| Crystal | Symmetry | System | Theory | Remark | Result |
|---|---|---|---|---|---|
| NiCoS2 | R-3m | - | DFT-PBEsol | - | second-order elastic constant C12 72.62 GPa; second-order elastic constant C13 101.6 GPa; second-order elastic constant C33 410.5 GPa; second-order elastic constant C44 25.37 GPa; maximum local spin moment 0.531 Bohr magnetons; ν (Hill average) 0.363 |
| In2Ga3P2Sb3 | R3m | - | hybrid DFT (HSE06) | - | theoretical E_g 0.00 eV |
| SrCaMgTeO6 | Cm | - | optPBE-vdW | - | volume 12.5 Å³ per atom |
| SrNi2Cu3 | P6/mmm | - | WC | - | ΔH_f -0.04 eV atom⁻¹ |
| AgCuAl | P-3m1 | using the PtCuAl cell parameters | DFT-PBEsol | - | c-axis resistivity–mean free path product 10.81 10⁻¹⁶ Ω m² |
| Sc3Cu2In | P4/mmm | - | PET-OMAD-S (machine-learned potential) | - | volume 18.2 Å³ per atom |
| RbPtF6 | R-3m | - | DFT-PBEsol | - | G_VRH 6.43 GPa; E_Hill 16.95 GPa; ν (Hill average) 0.318; longitudinal wave speed c_L in a polycrystal 2.206 km s⁻¹; speed of sound (shear waves, polycrystal) 1.140 km s⁻¹; Debye temperature from elastic constants 149.1 K |
| In2PbF4 | I4/mmm | - | DFT (LDA) | - | frequency of the lowest Γ-point optical mode (negative values denote imaginary frequencies) 61.96 1/cm |
| Sc2SSe2 | Immm | (001) plane strained biaxially by -1.5% | MS0 | - | ΔE vs. the undeformed cell 6.120 meV/atom; average in-plane stress (tensile positive) -2.488 GPa |
| SrAg2Te2 | P-3m1 | - | DFT-PBEsol | doubtful | mean clamped-ion dielectric constant 9.878; zero-frequency electronic refractive index (directional average) 3.143 |
| Be3Zn3S4Te2 | P3m1 | - | WC | - | theoretical minimum direct energy gap 1.274 eV |
| CS14 | R-3m | at 3 GPa | r2SCAN+D3(BJ) | - | frequency of the lowest Γ-point optical mode (negative values denote imaginary frequencies) 37.38 1/cm |
| Mg5ZnSe | P4/mmm | - | SevenNet-l3i5 (machine-learned potential) | - | frequency of the lowest Γ-point optical mode (negative values denote imaginary frequencies) 45.26 1/cm |
| ScTaO4 | C2/c | - | DFT (r2SCAN) | - | volume 11.0 Å³ per atom |
| Pd3In | Pm-3m | +1.6% axial strain in the [110] direction | rev-vdW-DF2 | - | volume 16.1 Å³ per atom |
| La5YO9 | P31m | - | hybrid DFT (HSE06) | - | theoretical minimum direct energy gap 5.418 eV |
| Sr2HfAlO6 | Fm-3m | - | DFT-PBEsol | - | frequency of the lowest Γ-point optical mode (negative values denote imaginary frequencies) 57.62 1/cm; electron-phonon interaction constant lambda 0.149; mean free path l_e of conduction electrons at 300 K 6.788 nm |
| HfZr4S3Se7 | P3m1 | +3% uniaxial strain along [11-20], other dimensions held | PBEsol0 | - | theoretical E_g 1.69 eV |
| CdGa2SiAs4 | I-42m | - | DFT (LDA) | - | Debye temperature from elastic constants 322.9 K |
| Mg2Zn3CdS2Se4 | P1 | - | EV93 | - | theoretical minimum direct energy gap 2.505 eV |
| Sb3AsO2S4 | Cm | - | r2SCAN+D3(BJ) | - | electron effective mass 0.33 m₀ |
| Hf2SnSTe3Se2 | P1 | - | mTASK | - | density of states within about 0.4 eV of the Fermi energy 0.128 states/eV per atom |
| BSi2Bi | I-42d | - | DFT (r2SCAN) | - | density of states within about 0.2 eV of the Fermi energy 0.121 states/eV per atom |
| BaCaLaNbO6 | Cm | - | DFT (r2SCAN) | - | volume 15.2 Å³ per atom |